- Bi₂IrHf₄ in I4/mcm: r²SCAN electrons per atom (filled shells, Hf 5d) 3.1, band centre from the Fermi level (filled shells, Hf 5d) -2.34 eV, electrons per atom (filled shells, Ir 5d) 7.8, band centre from the Fermi level (filled shells, Ir 5d) -3.92 eV, electrons per atom (filled shells, Bi 6s) 1.7, band centre from the Fermi level (filled shells, Bi 6s) -11.55 eV
- C$_{10}$H$_{23}$NOZn in #2: r2SCAN+rVV10 electrons per atom (filled shells, C 2p) 3.0, band centre from the valence band top (filled shells, C 2p) -5.08 eV, electrons per atom (filled shells, O 2p) 5.0, band centre from the valence band top (filled shells, O 2p) -3.13 eV